DFT-PBEsol gives ZrPdAuIn [No. 216] (+2% (111) biaxial strain, out-of-plane dimension fixed) an electronic density of states near the Fermi level (within about 0.2 eV) of 0.456 states/eV per atom, a ⟨v_F⟩ of 5.643 10⁵ m/s, a strain-induced change in total energy of 13.93 meV atom⁻¹ and an average in-plane stress (tensile positive) of 6.199 GPa.
N12 predicts that CaIn4As2 [No. 12] has an electronic density of states near the Fermi level (within about 0.2 eV) of 0.362 states/eV per atom.
DFT-r2SCAN gives RhCuZn4 [C2/m] an electronic density of states near the Fermi level (within about 0.2 eV) of 0.321 states/eV per atom, a polycrystalline shear modulus in the Voigt-Reuss-Hill approximation of 41.10 GPa, an E_VRH of 112.2 GPa, a Poisson's ratio ν_H in the Hill approximation of 0.365, a longitudinal sound velocity v_l (polycrystalline) of 4.642 km/s and an isotropic aggregate V_S of 2.141 km/s.
DFT (LDA) predicts that NpAsS [P4/nmm] has an electronic density of states near the Fermi level (within about 0.2 eV) of 1.894 states/eV per atom, a DOS spin polarization near E_F of 85.05 % and a maximum local spin moment of 3.211 Bohr magnetons.
DFT-PBEsol predicts that Cd2LaRh [No. 63] (+1% uniaxial strain parallel to [010]) has an electronic density of states near the Fermi level (within about 0.2 eV) of 0.551 states/eV per atom, a strain-induced change in total energy of 0.691 meV atom⁻¹ and a σ (uniaxial, tension positive) of 1.105 GPa.
DFT-HSE06 gives Ca2Ir4ZnSn3 [P-4m2] an electronic density of states near the Fermi level (within about 0.2 eV) of 0.312 states/eV per atom.
r2SCAN+rVV10 predicts that Ge3Se2S [No. 38] (ε_biax = +0.8% in the (001) plane) has an electronic density of states near the Fermi level (within about 0.2 eV) of 0.065 states/eV per atom, a strain-induced change in total energy of 0.577 meV atom⁻¹ and an average in-plane stress (tensile positive) of 0.618 GPa.
rev-vdW-DF2 gives PtMo2Se2Te4 [P-6m2] (-2% biaxial strain in the (0001) plane) an electronic density of states near the Fermi level (within about 0.2 eV) of 0.398 states/eV per atom, a strain-induced change in total energy of 8.588 meV atom⁻¹ and an average in-plane stress (tensile positive) of -2.698 GPa.
DFT (LDA) gives Cr4NiGaC2 [No. 187] an electronic density of states near the Fermi level (within about 0.2 eV) of 1.058 states/eV per atom.
OFR2 predicts that V2CrSi6 [C222] (+3% biaxial strain in the (100) plane, other dimensions held) has an electronic density of states near the Fermi level (within about 0.2 eV) of 0.622 states/eV per atom.
DFT (LDA) predicts that AgCu2Al4 [R-3m] (at 4 GPa) has an electronic density of states near the Fermi level (within about 0.2 eV) of 0.277 states/eV per atom.
DFT-PBEsol predicts that Sc2V2SiGe [I4mm] has an electronic density of states near the Fermi level (within about 0.2 eV) of 1.142 states/eV per atom.
r2SCAN+SOC predicts that MgSiCo2 [No. 225] has an electronic density of states near the Fermi level (within about 0.2 eV) of 0.447 states/eV per atom.
DFT-HSE06 gives Gd2AgZn [No. 123] an electronic density of states near the Fermi level (within about 0.2 eV) of 0.554 states/eV per atom, a DOS spin polarization near E_F of 14.32 % and a maximum local spin moment of 7.347 Bohr magnetons.
DFT-PBEsol predicts that Hf4C2AsS [No. 187] has an electronic density of states near the Fermi level (within about 0.2 eV) of 0.331 states/eV per atom.
BEEF-vdW gives Y4AuZn [P4/mmm] (+2.4% biaxial strain in the (001) plane, other dimensions held) an electronic density of states near the Fermi level (within about 0.2 eV) of 1.637 states/eV per atom, a strain-induced change in total energy of 11.64 meV atom⁻¹ and an average in-plane stress (tensile positive) of 2.720 GPa.
DFT-r2SCAN predicts that SrMg2Ag4 [No. 139] (remark: doubtful) has an electronic density of states near the Fermi level (within about 0.2 eV) of 0.326 states/eV per atom.
OFR2 gives Pt8Ge [I4/mmm] an electronic density of states near the Fermi level (within about 0.2 eV) of 1.031 states/eV per atom.
SOGGA gives WGaBr6 [No. 216] (cell parameters taken from WGaCl6) an electronic density of states near the Fermi level (within about 0.2 eV) of 0.571 states/eV per atom.
DFT-HSE06 gives La2In2Ge2O [No. 139] (cell parameters taken from La2Y2Ge2O) an electronic density of states near the Fermi level (within about 0.2 eV) of 0.334 states/eV per atom.
DFT-PBEsol gives SrPd3Au2 [P6/mmm] an electronic density of states near the Fermi level (within about 0.2 eV) of 0.592 states/eV per atom.
DFT-HSE06 gives BaRhIrSn2 [No. 119] (ε_biax = +2.4% in the (100) plane) an electronic density of states near the Fermi level (within about 0.2 eV) of 0.254 states/eV per atom, a strain-induced change in total energy of 9.939 meV atom⁻¹ and an average in-plane stress (tensile positive) of 2.646 GPa.
DFT-r2SCAN predicts that Mg2FeCu3 [No. 166] (remark: not the ground state) has an electronic density of states near the Fermi level (within about 0.2 eV) of 0.420 states/eV per atom, a DOS spin polarization near E_F of -14.97 % and a maximum local spin moment of 2.775 Bohr magnetons.
DFT-r2SCAN predicts that LaAu2ZnGe [No. 129] (remark: doubtful) has an electronic density of states near the Fermi level (within about 0.2 eV) of 0.507 states/eV per atom.